Computed values

crystal & symmetry & method & remark & result \\
\hline
monoclinic ZnMg3SeTe2S & Pm & r2SCAN+D4 & - & hole eff. mass (directional harmonic avg.) 0.608 m0; Γ-point frequency of the computational cell's topmost phonon branch 329.8 cm^-1; ZnMg3SeTe3–ZnMg3SeS3 mixing energy (Pmm2 endmembers as reference) 22.64 meV per atom \\
trigonal GaSiIO6 & P312 & r2SCAN & - & hole eff. mass (directional harmonic avg.) 0.880 m0 \\
CuAlF6 & R-3 & PBEsol & doubtful: two programs disagree under PBEsol & hole eff. mass (directional harmonic avg.) 4.500 m0 \\
Ag2Cu4AsPS8 & Pm & r2SCAN & - & hole eff. mass (directional harmonic avg.) 0.754 m0; Γ-point frequency of the computational cell's topmost phonon branch 479.3 cm^-1; AgCu2PS4–AgCu2AsS4 mixing energy (Pmn21 endmembers as reference) 1.732 meV per atom \\
tetragonal NaRbK2OI2 & I4mm & PBEsol & doubtful & hole eff. mass (directional harmonic avg.) 1.539 m0 \\
orthorhombic Cs4AuBr3 & Cmmm & r2SCAN & doubtful & hole eff. mass (directional harmonic avg.) 2.364 m0 \\
orthorhombic Ga2BP3 & Imm2 & LDA & - & hole eff. mass (directional harmonic avg.) 0.235 m0 \\
monoclinic Mg3ZnS3Te & Pm & r2SCAN & - & hole eff. mass (directional harmonic avg.) 0.416 m0 \\
tetragonal Ga4C2SSe & I-4 & LDA & - & hole eff. mass (directional harmonic avg.) 0.295 m0 \\
orthorhombic NaBiHf2O6 & Imm2 & AM05 & - & hole eff. mass (directional harmonic avg.) 1.624 m0 \\
cubic AgTlInAlF6 & F-43m & HISS & doubtful & hole eff. mass (directional harmonic avg.) 1.644 m0 \\
tetragonal YGa3Al2N6 & P-4m2 & PBEsol & doubtful & hole eff. mass (directional harmonic avg.) 0.826 m0 \\
orthorhombic YTaN2O & Ima2 & WC & - & hole eff. mass (directional harmonic avg.) 1.596 m0 \\
rhombohedral KMg4As3 & R-3m & PBEsol & - & hole eff. mass (directional harmonic avg.) 0.276 m0; Hill shear modulus 25.38 GPa; VRH Young's modulus 62.00 GPa; stiffness matrix element C11 84.67 GPa; stiffness matrix element C12 31.72 GPa \\
rhombohedral CsLi2Sb & R-3m & PBEsol & - & hole eff. mass (directional harmonic avg.) 0.308 m0; Hill shear modulus 12.16 GPa; VRH Young's modulus 29.50 GPa; stiffness matrix element C11 56.04 GPa; stiffness matrix element C12 8.54 GPa \\
tetragonal Cs2Na2OI2 & I4/mmm & PBEsol & doubtful & hole eff. mass (directional harmonic avg.) 1.798 m0 \\
FrRb3Br4 & Cmmm & TM & doubtful & hole eff. mass (directional harmonic avg.) 1.753 m0 \\
tetragonal bismuth niobate & I41/a & r2SCAN & - & hole eff. mass (directional harmonic avg.) 1.263 m0 \\
AgAlSnTe3S & P1 & r2SCAN & doubtful & hole eff. mass (directional harmonic avg.) 0.352 m0 \\
BaSnTe2 & R-3m & LDA & - & hole eff. mass (directional harmonic avg.) 0.250 m0 \\
orthorhombic titanium orthosilicate & Cmmm & LDA & - & hole eff. mass (directional harmonic avg.) 1.766 m0 \\
tetragonal In5Ga3Sb8 & I-4m2 & HSE06 & - & hole eff. mass (directional harmonic avg.) 0.057 m0; InSb–GaSb mixing energy (F-43m endmembers as reference) 17.80 meV per atom \\
monoclinic In2AlGaTe3Se & Cm & r2SCAN & doubtful & hole eff. mass (directional harmonic avg.) 0.432 m0 \\
Na2Ga2O2SSe & Pm & TASK & - & hole eff. mass (directional harmonic avg.) 0.708 m0 \\